[PBEsol] Ni-Fe-Sn compound Ni9Fe2Sn (Immm, No. 71): excess enthalpy over a mechanical mixture of I4/mmm Ni3Sn and I4/mmm Ni3Fe = 24.76 meV per atom, Hill-averaged Poisson ratio = 0.315, longitudinal wave speed cL in a polycrystal = 5.891 km/s, polycrystalline transverse sound velocity = 3.063 km/s, Debye temperature from elastic wave velocities = 456.1 K